Simulation summary

At the ωB97X-D3(BJ) level, the precursor complex in the gas-phase ligand metathesis of RuHCl(CO)3 with AlH3 giving RuH2(CO)3 and AlH2Cl (singlet spin state) shows a scissile Ru–Cl bond distance of 2.40 Å, a bond order (Mayer) of the Ru–Cl bond broken on going from reactants to products of 0.93, a scissile Al–H bond distance of 1.82 Å, a bond order (Mayer) of the Al–H bond broken on going from reactants to products of 0.39, a Ru-H bond distance (bond that forms during the reaction) of 1.70 Å and a Ru-H MBO (bond formed on reaction) of 0.52.